Computed values

PdTe3 (P-3m1), (02-21) surface by r2SCAN+rVV10 -> surface formation energy 0.47 J m⁻²
Se₈S (No. 152) by DFT-r2SCAN -> volume 29.1 Å³ per atom
Zr4C3N (Pm-3m) by DFT-r2SCAN -> volume 12.8 Å³ per atom
Ga₃Cu₄BTe₈ (No. 5) by r2SCAN+rVV10 -> heat of formation -0.19 eV atom⁻¹